Task: estimate the ωB97M-V/SMD//B3LYP-D4 result for the fourth transition state in the aqueous cleavage of the Si-Si bond of Si(OSiH3)2(SiH3)-SiH3 (a cluster model of silicon under its native oxide) by F⁻ (3 further explicit waters, etchant at 1 mol/L, associative path; at this point: H transfer).
Answer: IAO charge on the central Si atom 1.53 e and partial charge on the leaving silicon from intrinsic atomic orbital analysis -0.10 e